At the PBE level, the (111) surface plane of K (potassium metal) in Im-3m (thickness t = 16.6 Å) shows an average nearest-neighbour interatomic distance of 4.474 angstrom, a film thickness (nucleus to nucleus) of 14.79 angstrom and a minimum interatomic distance of 4.441 angstrom. At the PBEsol level, the (010) ordered WGe0.5Si1.5 surface in Amm2 (thickness t = 4.6 Å) shows an average nearest-neighbour interatomic distance of 2.549 angstrom, a film thickness (nucleus to nucleus) of 3.062 angstrom and a minimum interatomic distance of 2.521 angstrom. According to PBEsol, the (001) surface of Nb5Te4 in I4/m (7.3 Å film) has an average nearest-neighbour interatomic distance of 2.752 angstrom, a film thickness (nucleus to nucleus) of 5.931 angstrom and a minimum interatomic distance of 2.725 angstrom. At the rev-vdW-DF2 level, a sheet of Ge2Bi3SbTe8 in Pm (2 layers) shows an average nearest-neighbour interatomic distance of 3.012 angstrom, a thickness t measured between outermost atomic centres of 24.85 angstrom and a mean interlayer spacing ⟨d⟩ of 13.83 angstrom. At the r2SCAN+D3(BJ) level, a sheet of SnF4 in I4/mmm (2 layers) shows an average nearest-neighbour interatomic distance of 1.942 angstrom, a thickness t measured between outermost atomic centres of 7.618 angstrom and a mean interlayer spacing ⟨d⟩ of 3.885 angstrom. According to PBEsol, the (11-20) Co2AlSi2 surface in P-3m1 (thickness t = 7.8 Å) has an average nearest-neighbour interatomic distance of 2.276 angstrom, a film thickness (nucleus to nucleus) of 6.121 angstrom and a minimum interatomic distance of 2.249 angstrom. According to PBEsol, the (100) surface plane of LiGaO2 (lithium gallium oxide) in Pna2_1 (thickness t = 13.5 Å) has an average nearest-neighbour interatomic distance of 1.837 angstrom, a film thickness (nucleus to nucleus) of 11.74 angstrom and a minimum interatomic distance of 1.762 angstrom. At the PBEsol level, the (100) Ruddlesden–Popper KLaTiO4 surface (thickness t = 5.7 Å) shows an average nearest-neighbour interatomic distance of 2.085 angstrom, a film thickness (nucleus to nucleus) of 4.138 angstrom and a minimum interatomic distance of 1.711 angstrom. According to PBE, the (11-20) BaCd2SbBi surface in P3m1 (thickness t = 7.4 Å) has an average nearest-neighbour interatomic distance of 3.021 angstrom, a film thickness (nucleus to nucleus) of 5.479 angstrom and a minimum interatomic distance of 2.874 angstrom. At the PBEsol level, the (010) PtPdGe2 surface in Pmn2_1 (thickness t = 5.7 Å) shows an average nearest-neighbour interatomic distance of 2.484 angstrom, a film thickness (nucleus to nucleus) of 4.732 angstrom and a minimum interatomic distance of 2.473 angstrom. At the PBEsol level, the (100) surface of In3P2Sb in I-4m2 (4.3 Å film) shows an average nearest-neighbour interatomic distance of 2.533 angstrom, a film thickness (nucleus to nucleus) of 4.736 angstrom and a minimum interatomic distance of 2.472 angstrom. According to PBEsol, a (100)-oriented film of NbAl3 (niobium trialuminide) (ca. 8 Å thick, outermost aluminum exchanged for gallium) has an average nearest-neighbour interatomic distance of 2.675 angstrom, a thickness t measured between outermost atomic centres of 5.811 angstrom and a nearest-neighbour separation between a substitutional atom and the host film of 2.673 angstrom.